Simulation summary

Formula; System; Theory; Remark; Initial-state O 1s binding-energy shift (relative to its element's mean in the defect-free film) [eV]; Initial-state O 1s binding-energy shift (relative to the same atom without the defect) [eV]
amorphous Ga-Zn-O with Ga:Zn = 1:2; "O atom (bonded to 3 Ga; 3.81 Å from the defect) at an O vacancy (charge 0; the missing O was bonded to 2 Ga and 1 Zn; nearest metals Zn at 1.5 Å, Ga at 1.9 Å, Ga at 2.4 Å, Ga at 2.9 Å and Zn at 3.2 Å)"; r2SCAN; "not checked against measurements; a learned potential made the glass; includes a lasting rearrangement of the glass; with the core hole its sign may differ"; 0.70; 0.27
amorphous 3:2:1 indium-gallium-zinc oxide; "O atom (neighbours Ga at 1.97 Å (which has 5 O), In at 2.15 Å (6 O), Zn at 2.16 Å (4 O), Ga at 2.27 Å (5 O); 2.45 Å from the defect) at an O vacancy with one H 3.5 Å away (charge -1; as H on metal; the missing O was bonded to 1 Ga and 3 Zn; the metals nearest to the vacant site are Zn at 1.5 Å, Ga at 1.7 Å, Zn at 2.0 Å, In at 3.3 Å and Ga at 3.5 Å)"; r2SCAN; "not checked against measurements; a learned potential made the glass; metals trap two of the electrons, and in HSE06 such forms are almost never as stable as charge +1; without the cell's charged background, about 0.2 eV higher per unit of positive charge; with the core hole its sign may differ"; 0.23; 0.46
amorphous In2O3; "O atom (bonded to 4 In; 1.70 Å from the defect) at an O vacancy (charge +2; the missing O was bonded to 3 In; nearest metals In at 2.0 Å, In at 2.1 Å, In at 2.2 Å, In at 3.4 Å and In at 3.6 Å)"; r2SCAN; "not checked against measurements; a learned potential made the glass; without the cell's charged background, about 0.2 eV higher per unit of positive charge; with the core hole its sign may differ"; 0.35; 0.45
amorphous 2:1:1 indium-gallium-zinc oxide; "O atom (bonded to 4 In; 3.83 Å from the defect) at interstitial H (charge -1; as a hydroxyl; nearest metals Zn at 2.6 Å, Ga at 2.7 Å, In at 2.7 Å, In at 2.7 Å and Zn at 3.1 Å)"; r2SCAN; "not checked against measurements; a learned potential made the glass; it may ionize in a larger cell; metals trap two of the electrons, and in HSE06 such forms are almost never as stable as charge +1; without the cell's charged background, about 0.2 eV higher per unit of positive charge; with the core hole its sign may differ"; 0.34; 0.13
amorphous In-Ga-O with In:Ga = 1:5; "O atom (bonded to 1 In and 2 Ga; 2.38 Å from the defect) at an O vacancy holding one H (charge -1; as H on metal; the missing O was bonded to 1 In and 2 Ga; nearest metals Ga at 1.7 Å, In at 1.8 Å, Ga at 2.2 Å, Ga at 3.2 Å and Ga at 3.3 Å)"; r2SCAN; "not checked against measurements; a learned potential made the glass; metals trap two of the electrons, and in HSE06 such forms are almost never as stable as charge +1; without the cell's charged background, about 0.2 eV higher per unit of positive charge; with the core hole its sign may differ"; 0.07; 0.30
amorphous 5:1:3 indium-gallium-zinc oxide; "O atom (bonded to 4 In; 2.70 Å from the defect) (the higher in shift of 2 such) at an O vacancy holding one H (charge -1; as H on metal; the missing O was bonded to 4 In; nearest metals In at 1.8 Å, In at 1.9 Å, In at 2.1 Å, In at 2.8 Å and Ga at 3.7 Å)"; r2SCAN; "not checked against measurements; a learned potential made the glass; it may ionize in a larger cell; metals trap two of the electrons, and in HSE06 such forms are almost never as stable as charge +1; without the cell's charged background, about 0.2 eV higher per unit of positive charge; with the core hole its sign may differ"; 0.36; 0.13
amorphous Ga2O3; "O atom (bonded to 3 Ga; 2.61 Å from the defect) at an O vacancy holding two H (charge +2; as one H on metal and a hydroxyl; the missing O was bonded to 3 Ga; nearest metals Ga at 1.7 Å, Ga at 2.1 Å, Ga at 2.9 Å, Ga at 3.3 Å and Ga at 3.4 Å)"; r2SCAN; "not checked against measurements; a learned potential made the glass; without the cell's charged background, about 0.2 eV higher per unit of positive charge; with the core hole its sign may differ"; 0.05; 0.28
amorphous Ga-Zn-O with Ga:Zn = 5:1; "O atom (bonded to 3 Ga; 3.97 Å from the defect) at interstitial H (charge +1; as a hydroxyl; nearest metals Ga at 2.4 Å, Ga at 2.5 Å, Ga at 2.7 Å, Ga at 3.1 Å and Ga at 3.4 Å)"; r2SCAN; "not checked against measurements; a learned potential made the glass; includes a lasting rearrangement of the glass; without the cell's charged background, about 0.2 eV higher per unit of positive charge; with the core hole its sign may differ"; 0.02; 0.02
InGaZnO4 quenched into the amorphous state at 270 K ps⁻¹; "O atom (bonded to 2 In and 2 Ga; 3.16 Å from the defect) at an O vacancy with one H 4.0 Å away (charge -1; as H on metal; the missing O was bonded to 2 In and 1 Ga; the metals nearest to the vacant site are Zn at 1.7 Å, In at 2.0 Å, In at 2.5 Å, Zn at 3.0 Å and Ga at 3.5 Å)"; r2SCAN; "not checked against measurements; a learned potential made the glass; it may ionize in a larger cell; metals trap two of the electrons, and in HSE06 such forms are almost never as stable as charge +1; without the cell's charged background, about 0.2 eV higher per unit of positive charge; with the core hole its sign may differ"; 0.51; 0.06
amorphous In-Ga-O with In:Ga = 1:1; "O atom (bonded to 3 In; 3.03 Å from the defect) at an O vacancy (charge 0; the missing O was bonded to 2 In and 2 Ga; nearest metals In at 2.0 Å, Ga at 2.0 Å, Ga at 2.4 Å, In at 2.9 Å and In at 3.4 Å)"; r2SCAN; "not checked against measurements; a learned potential made the glass; with the core hole its sign may differ"; -0.19; 0.17
amorphous 5:1:6 indium-gallium-zinc oxide; "O atom (bonded to 1 In and 3 Zn; 3.25 Å from the defect) at interstitial H (charge +1; as a hydroxyl; nearest metals In at 2.4 Å, Zn at 2.5 Å, In at 2.6 Å, In at 2.7 Å and In at 3.0 Å)"; r2SCAN; "not checked against measurements; a learned potential made the glass; without the cell's charged background, about 0.2 eV higher per unit of positive charge; with the core hole its sign may differ"; 0.15; 0.06
amorphous In-Zn-O with In:Zn = 1:2; "O atom (neighbours Zn at 1.88 Å (which has 4 O), Zn at 2.04 Å (4 O), In at 2.24 Å (6 O), In at 2.30 Å (5 O); 2.37 Å from the defect) at interstitial H (charge -1; as H on metal; nearest metals Zn at 1.6 Å, In at 1.8 Å, Zn at 2.4 Å, Zn at 2.9 Å and Zn at 3.1 Å)"; r2SCAN; "not checked against measurements; a learned potential made the glass; usually not the lowest form at this charge; without the cell's charged background, about 0.2 eV higher per unit of positive charge; with the core hole its sign may differ"; -0.42; -0.40